| crystal | symmetry | method | L* (CIELAB colour) | a* value | b* (CIELAB color) | CIELAB chroma |
|---|---|---|---|---|---|---|
| orthorhombic Hf-Cu-Al compound HfCuAl₂ | Cmcm | r²SCAN | 74 | 4 | 0.00 | 4 |
| tetragonal sodium scandium bismuth oxide (Na₂Sc₂Bi₂O) | I4/mmm | r²SCAN | 63 | -3 | -8 | 8 |
| VFe3 | Fm-3m | r²SCAN | 79 | -5 | 2 | 5 |
| cubic titanium indium hydride (Ti₃InH) | Pm3̄m | r²SCAN | 79 | -1 | 8 | 8 |
| cubic ordered Sr₀.₅Ca₀.₅Zn₂ | F4̄3m | r²SCAN | 87 | 6 | 2 | 6 |
| BaAu4Zn6 | P-6m2 | r²SCAN | 90 | -1 | 3 | 3 |
| monoclinic Th-Ru-Ga compound ThRuGa₂ | P2₁/m | r²SCAN | 78 | -1 | 1 | 1 |
| tetragonal La-Y-Al compound La₃YAl₄ | P4/mmm | r²SCAN | 82 | 4 | -4 | 5 |
| orthorhombic Y-Zn-Al compound YZn₂Al | Cmcm | r²SCAN | 73 | -3 | -5 | 6 |
| ZrCoPt2 | P4/mmm | r²SCAN | 82 | 2 | 1 | 2 |
| Li3Sc3SnGe2 | P-62m | r²SCAN | 77 | -3 | 0.00 | 3 |
| tetragonal Sr₂Ca₄As₃F₂ | I4/mmm | r²SCAN | 53 | -1 | -13 | 13 |
| hexagonal Ti₄AuSbN₂ | P6̄m2 | r²SCAN | 82 | -3 | 5 | 6 |
| orthorhombic Sr-Rh-Bi compound SrRhBi₂ | Cmcm | r2SCAN+rVV10 | 74 | 0.00 | 7 | 7 |
| tetragonal samarium ruthenium boride (SmRu₄B₄) | I4₁/acd | r²SCAN | 80 | -1 | 3 | 3 |
| orthorhombic Hf-Zr-Ni-Cu compound HfZrNiCu | Amm2 | r²SCAN | 77 | -1 | 6 | 6 |
| monoclinic Sr-Au-Ga compound Sr₂Au₂Ga₃ | C2/m | r²SCAN | 81 | 0.00 | 12 | 12 |
| TiPH | P-6m2 | r²SCAN | 79 | -2 | 9 | 9 |